{"formula": "In2Ga3NAs4", "sg": "R3m", "case": "under biaxial strain of +3% in the (0001) plane", "xc": "r2SCAN+rVV10", "volume [Å^3/atom]": 23.0}
{"formula": "LaCuAl2Ga", "sg": "I4mm", "case": "under biaxial strain of -3% in the (001) plane", "xc": "LDA", "density of electronic states g(E) within roughly 0.2 eV on either side of the Fermi level [states/eV per atom]": 0.241, "E_strain [meV atom⁻¹]": 14.90, "average in-plane normal stress (+ tensile, − compressive) [GPa]": -4.335}
{"formula": "LiSrRhF6", "sg": "P312", "xc": "r²SCAN", "computed minimum direct band gap [eV]": 2.794}
{"formula": "Cs2MoOBr5", "sg": "I4mm", "xc": "GGA-PBEsol", "volume [Å^3/atom]": 32.9}